Simulation summary

r2SCAN on r2SCAN+rVV10 geometries run on clean monoclinic ZrO2(-111) slab, surface O atom (bonded to 2 Zr, and to Hf of the adsorbate; level with the adsorbate-free surface's top heavy atom) beside the adsorbed product of the step Hf(NEtMe)4 → Hf(NEtMe)3* + NEtMe*, coverage 0.75 per nm² (remark: the product may have lower forms) finished: Bader charge of O (ground state) = -1.28 e, Bader charge of O (with the core hole, counting its charge) = -0.79 e
HSE06 hybrid DFT run on N dangling bond (backed by two Si) near the interface of Si4O5N2 on Si(001), 3.7 Å into the amorphous Si4O5N2 from interface 2, total charge 0, reaction: N-H + H′2 → N-H′ + HH′ (remark: one path at one site in one model; not checked against measurements) finished: forward barrier = 3.35 eV, reverse barrier = 3.19 eV, reaction energy (final less initial state) = 0.16 eV
PBE0-D3(BJ)//ωB97X-D3(BJ) run on the gas-phase dissociative electron attachment e⁻ + SiMe2(NCO) → SiMe(NCO)⁻ + CH3 (remark: not checked against measurements) finished: thermochemical threshold energy at 0 K = 1.58 eV
rev-vdW-DF2 run on cleavage of Al(C2H5)3F* into Al(C2H5)2F* and C2H5* on γ-TiAl(110) terminated by Al finished: Al-C distance in the transition state (breaking bond) = 2.11 Å, magnitude of the transition state's imaginary frequency (rigid slab) = 23 cm-1, net Bader charge on the adsorbate in the transition state = -1.05 e, zero-point correction to the forward barrier = 0.00 eV
r2SCAN meta-GGA run on a-InGaZnO4 obtained at a quenching rate of 270 K ps⁻¹, O atom (bonded to 1 Ga and 3 Zn; 3.90 Å from the defect) at an O vacancy holding two H (charge 0; as two H on metals; the missing O was bonded to 2 In and 2 Ga; nearest metals Ga at 1.8 Å, In at 2.1 Å, Ga at 2.4 Å, In at 2.5 Å and In at 3.6 Å) (remark: such values missed their lab check; a learned potential made the glass) finished: quadrupole coupling C_Q of ¹⁷O = 2.51 MHz, field-gradient asymmetry η = 0.74
r2SCAN meta-GGA run on silicon monovacancy near the interface of Si3N4 with the (001) face of silicon, 3.8 Å into the Si from interface 2, at a site bonded to 4 Si (remark: one site in one model; one charge is only metastable; includes a wider rearrangement of the stack; not converged with the cell's size; the same calculation in HSE06 missed its lab check) finished: transition level above valence band of Si (+1/0) = -0.20 eV
transition-state theory on r2SCAN+rVV10 run on amorphous Al2O3 with 7.2 OH/nm², reaction CHO2* + H* → H2 + CO2* at a full inhibitor layer of HCOOH (bound by HCOOH + OH* → CHO2* + H2O; 4.5 per nm²), 1.11 nm² cell (remark: this method missed its lab check on layers' densities and losses; one patch of a glass that a learned potential made; the initial surface has a lower form; the slab has a lower form; with estimated vibrations) finished: log10 of the prefactor of the forward reaction in s⁻¹ (250 °C) = 13.5, log10 of the rate constant of the forward reaction in s⁻¹ (250 °C) = -4.5
LAK on r2SCAN geometries run on In-Ga-Zn oxide (amorphous, 5:1:6 metal atomic ratio), O atom (bonded to 1 In and 3 Zn; 2.65 Å from the defect) at an O vacancy holding one H (charge +1; as H on metal; the missing O was bonded to 2 In and 2 Zn; nearest metals Zn at 2.2 Å, In at 2.2 Å, Zn at 2.6 Å, Zn at 2.6 Å and In at 2.7 Å) (remark: such values missed their lab check; a learned potential made the glass) finished: quadrupole coupling C_Q of ¹⁷O = -2.40 MHz
ωB97M-V//ωB97X-D3(BJ) run on gas-phase ligand exchange Mo(CH2CHCH2)Cp(CO)2 + AlCl3 → MoCpCl(CO)2 + Al(CH2CHCH2)Cl2 (remark: not checked against measurements) finished: transition-state enthalpy at 298 K (relative to the separated reactants, singlet path, step 1 of 2) = 22.5 kJ/mol
rev-vdW-DF2//r2SCAN+rVV10 run on F-substituted hydroxylated β-Ga2O3(010) (11.6 OH/nm² replaced, out of 5.8 terminal and 5.8 bridging OH/nm²), reaction OH(surface) + 1/2 F2(g) → F(surface) + 1/2 O2(g) + 1/2 H2(g), 1.37 nm² cell (remark: not checked against measurements; a rebuilt layer, which a real surface needn't reach) finished: mean reaction energy (from zero up to this coverage) = -0.36 eV
ωB97X-D3(BJ) run on gaseous WO2Me, name: methyldioxotungsten finished: Hirshfeld charge on the W atom = 0.76 e, Hirshfeld charge on each O atom = -0.34 e, Hirshfeld charge on the methyl ligand = -0.07 e, Hirshfeld spin population on the W atom = 0.95, Hirshfeld spin population on each O atom = 0.01, Hirshfeld spin population on the methyl ligand = 0.02
transition-state theory on optB88-vdW//r2SCAN+rVV10 run on H-terminated Si(100)-(2×1), one H per surface dimer atom, reaction Si-H* + Mo(NMe2)4 → Si-Mo(NMe2)3* + HNMe2 (Mo(NMe2)4 = tetrakis(dimethylamido)molybdenum), 1.18 nm² cell, gas at 10 Pa (remark: r2SCAN+rVV10 missed its lab check on sticking probabilities; a higher saddle may lie on the way; an electron probably moves on adsorption) finished: log10 of the net rate per site in s⁻¹, ignoring competing reactions (150 °C) = 0.0, log10 of the net rate per site in s⁻¹, ignoring competing reactions (250 °C) = -0.2, log10 of the net rate per site in s⁻¹, ignoring competing reactions (350 °C) = -0.4, log10 of the net rate per site in s⁻¹, ignoring competing reactions (450 °C) = -0.4
HSE06 on r2SCAN geometries run on In-Ga-Zn oxide (amorphous, 2:1:3 metal atomic ratio), In atom (with a share of the trapped electrons; neighbours O at 2.09, 2.14, 2.26 and 2.62 Å; nearest metal Ga at 2.63 Å; 2.09 Å from the defect) at an O vacancy holding one H (charge -1; as H on metal; the missing O was bonded to 2 In, 1 Ga and 1 Zn; nearest metals In at 2.1 Å, Zn at 2.1 Å, Ga at 2.1 Å, In at 2.2 Å and Zn at 3.3 Å) (remark: such values missed their lab check, which had only other elements; a learned potential made the glass; metals trap two of the electrons, and in HSE06 such forms are almost never as stable as charge +1; includes a lasting rearrangement of the glass; the sign means little, as η is near 1) finished: quadrupole coupling C_Q of ¹¹⁵In = -336 MHz, field-gradient asymmetry η = 0.95
transition-state theory on rev-vdW-DF2//r2SCAN+rVV10 run on clean Mo(110), reaction MoO2Cl2 → MoO2Cl* + Cl* at a full inhibitor layer of bis(dimethylamino)dimethylsilane (bound by SiMe2(NMe2)2 → SiC6H17N2* + ½ H2; 2.0 per nm²), less one molecule per cell,, 1.54 nm² cell, gas at 10 Pa (remark: not checked against measurements; an upper limit; with estimated vibrations) finished: log10 of the net rate per site in s⁻¹, ignoring competing reactions (250 °C) = 4.2, log10 of the net rate per site in s⁻¹, ignoring competing reactions (400 °C) = 4.2, log10 of the net rate per site in s⁻¹, ignoring competing reactions (550 °C) = 4.1
r2SCAN meta-GGA run on Co at the coincidence-site interface formed by Ru(0001) and WC-structure TaN(0001) with N termination, most stable site, one solute atom per 1.01 nm², matched at 16:13 surface cells, rotated by 13.9°, TaN strained by 2.2% and 2.2% (remark: an idealized interface, with no sites tried inside the TaN) finished: shortest Co-N distance from the solute = 2.10 Å, shortest Co-Ru distance from the solute = 2.66 Å, shortest Co-Ta distance from the solute = 2.88 Å, Bader charge of the Co solute = 0.55 e, Hirshfeld magnetic moment of the Co solute = 2.00 μB, Voronoi volume of the Co solute = 12.7 Å³
non-spin-polarized r2SCAN+rVV10//rev-vdW-DF2 run on reaction CNH* → CN* + H* on NiSi(010) (remark: the same calculation in rev-vdW-DF2 missed its lab check; these minima needn't be the lowest) finished: forward barrier from the local minimum just before the transition state = 0.847 eV, reverse barrier from the local minimum just after the transition state = 1.126 eV
r2SCAN meta-GGA run on amorphous oxide of In and Ga in the atomic ratio 1:1, O atom (bonded to 1 In and 2 Ga; 3.18 Å from the defect) at an O vacancy holding one H (charge -1; as H on metal; the missing O was bonded to 1 In and 2 Ga; nearest metals Ga at 1.9 Å, Ga at 2.1 Å, In at 2.2 Å, In at 3.5 Å and Ga at 3.7 Å) (remark: not checked against measurements; a learned potential made the glass; metals trap two of the electrons, and in HSE06 such forms are almost never as stable as charge +1; without the cell's charged background, about 0.2 eV higher per unit of positive charge; with the core hole its sign may differ) finished: initial-state O 1s binding-energy shift (relative to its element's mean in the defect-free film) = -0.19 eV, initial-state O 1s binding-energy shift (relative to the same atom without the defect) = -0.33 eV
LAK + Landauer transport run on Σ3 (55-7)/(-1-13)[1-10] asymmetric tilt grain boundary in rock-salt TiN (remark: the same calculation in r2SCAN missed its lab check on pure metals' clean boundaries) finished: specific resistance = 1.32 fΩ m², mean electron reflection probability (incident from the (55-7) grain) = 63.8 %, mean electron reflection probability (incident from the (-1-13) grain) = 61.7 %, Landauer conductance per area = 0.4750 ×10¹⁵ S/m²
HSE06 hybrid DFT run on N-site P substitutional in a freestanding hexagonal BN sheet (remark: depends on the cell's size; not checked against measurements) finished: formation energy when neutral (from black P and N2 gas) = 4.03 eV
r2SCAN meta-GGA run on C11b MoSi2 (remark: not checked against measurements) finished: Fermi surface area summed over both spins = 5.19 Å⁻², mean Fermi velocity = 6.43 ×10⁵ m/s, density of states at the Fermi level = 0.0684 states/(eV atom)
r2SCAN + Boltzmann transport with a constant mean free path run on cubic Laves phase LuIr2, r2SCAN structure (remark: not checked against measurements) finished: transverse orbital magnetoresistance Δρ/ρ (averaged over three axes, with field times mean free path at 100 T nm) = 4.7 %, transverse orbital magnetoresistance Δρ/ρ (averaged over three axes, with field times mean free path at 1000 T nm) = 87 %, longitudinal orbital magnetoresistance Δρ/ρ (averaged over three axes, with field times mean free path at 100 T nm) = 1.3 %, longitudinal orbital magnetoresistance Δρ/ρ (averaged over three axes, with field times mean free path at 1000 T nm) = 20 %
PBEsol + Boltzmann transport with a constant mean free path run on Y5Ir3 (P63/mcm), r2SCAN structure (remark: not checked against measurements; the structure isn't fully relaxed) finished: transverse orbital magnetoresistance Δρ/ρ (averaged over three axes, with field times mean free path at 100 T nm) = 3.7 %, transverse orbital magnetoresistance Δρ/ρ (averaged over three axes, with field times mean free path at 1000 T nm) = 86 %, longitudinal orbital magnetoresistance Δρ/ρ (averaged over three axes, with field times mean free path at 100 T nm) = 1.7 %, longitudinal orbital magnetoresistance Δρ/ρ (averaged over three axes, with field times mean free path at 1000 T nm) = 22 %
r2SCAN with semicore states run on amorphous In-Ga-Zn oxide (In:Ga:Zn = 2:1:1), O atom (bonded to 2 In, 1 Ga and 1 Zn at 1.83 to 2.31 Å), defect-free, quenched sample 3 (remark: such values missed their lab check; a learned potential made the glass) finished: quadrupole coupling C_Q of ¹⁷O = 3.06 MHz
GGA-PBEsol run on diffusion of the W vacancy along the coincidence interface of tetragonal WSi2(110) with Ti-terminated TiN(111), matched at 4:9 surface cells, rotated by 0.2°, TiN strained by 1.2% and 0.4% (remark: the same calculation in r2SCAN missed its lab check; an idealized interface) finished: migration barrier (along [-111]) = 4.08 eV, migration barrier (in the plane, perpendicular to [-111]) = 4.08 eV, migration barrier in the easiest direction minus the bulk's = -1.95 eV, migration barrier in the easiest direction minus the bulk's, plus the segregation energy = -3.57 eV
HSE06 hybrid DFT run on wurtzite AlN (P63mc), P on N's site, charge +3, spin 1/2, about C1 symmetry, nucleus: Al with 3 N at 1.83 to 1.85 Å and 1 P at 2.51 Å, 2.51 Å from the atom with the most spin (remark: a lower, rearranged state exists; the isotropic part lacks core polarization) finished: principal ²⁷Al hyperfine value (smallest in size) = 10.7 MHz, principal ²⁷Al hyperfine value (middle in size) = -11.1 MHz, principal ²⁷Al hyperfine value (largest in size) = -11.6 MHz
RPBE + defect scattering theory run on NbSi2 (P6222), Nb on Si's site (remark: not checked against measurements) finished: residual resistivity in the dilute limit (averaged over directions) = 57.7 μΩ cm per at.%
r2SCAN with HSE06 band edges run on alpha-Si3N4, As_Si, on the 6c site with 4 N neighbours at a mean 1.74 Å, in the growth that favours it most, with chemical potentials relative to the elements of 0 eV for As and -1.6 eV for Si (remark: not checked against measurements) finished: formation energy with Fermi level at valence band top (charge +1) = 0.86 eV, formation energy with Fermi level at valence band top (charge 0) = 4.71 eV, formation energy with Fermi level at valence band top (charge -1) = 7.69 eV, formation energy with Fermi level at valence band top (charge -2) = 12.92 eV, formation energy with Fermi level in mid gap = 3.93 eV
HSE06 hybrid DFT run on C occupying one Si site near the interface between (1-100)-oriented 4H-SiC and its SiO2 overlayer, 2.0 Å into the 4H-SiC from interface 1, at a site bonded to 4 C, Fermi level at the VBM of 4H-SiC, against graphite and Si (remark: one site in one model; includes a wider rearrangement of the stack; not checked against measurements) finished: formation energy (charge +2) = 4.92 eV
r2SCAN+rVV10 run on free-standing (101) slab of tetragonal (P42/nmc) Hf0.5Zr0.5O2 with 2 cation layers, indexed on a 3.6 × 3.6 × 5.2 Å cell, Hf and Zr in alternate planes, with 4 H2O taken up on each face per 45 Å² cell (remark: not checked against measurements; sensitive to the arrangement of H; the k-mesh can miss a band edge) finished: electron affinity (from the bulk band edge, mean of both faces) = 1.15 eV
r2SCAN meta-GGA run on amorphous In-Ga-Zn oxide (In:Ga:Zn = 1:3:6), O atom (bonded to 2 In, 1 Ga and 1 Zn; 2.85 Å from the defect) at interstitial H (charge +1; as a hydroxyl; nearest metals Ga at 2.3 Å, Zn at 2.5 Å, In at 2.6 Å, In at 2.9 Å and Ga at 2.9 Å) (remark: not checked against measurements; a learned potential made the glass; without the cell's charged background, about 0.2 eV higher per unit of positive charge; with the core hole its sign may differ) finished: initial-state O 1s binding-energy shift (relative to its element's mean in the defect-free film) = -0.11 eV, initial-state O 1s binding-energy shift (relative to the same atom without the defect) = -0.01 eV
optB88-vdW//r2SCAN+rVV10 run on clean TiSi2(001) with the C54 structure, inhibitor layer of pyridine (bound by pyridine → C5H4N* + H*), 1.57 nm² cell (remark: r2SCAN+rVV10 missed its lab check on layers' densities and losses; the slab has a lower form) finished: saturation coverage (until sites run out or further molecules gain over 1.0 eV less than the first) = 3.8 molecules per nm²
scalar-relativistic r2SCAN run on an isolated pair of neutral F and Sb atoms, lowest electronic state found, spin-unrestricted finished: expectation value of S² (1.8 Å apart) = 2.01